Calculated properties

compound, system, functional, dav(Ni–O_ligand) [angstrom], mean bond length ⟨Ni–OH⟩ [angstrom], average Ni–Ow bond distance [angstrom], number of H-bonds donated by the solute to the outer waters, number of hydrogen bonds accepted from outer-sphere water molecules
aqueous [Ni(H3SiO4)(OH)(H2O)4], "octahedral, triplet, ligand bound by 1 O, protonated at O ×3; ligand, in any protonation state: silicate", B3LYP-D4/C-PCM with 12 explicit outer waters, 2.084, 2.055, 2.134, 10, 6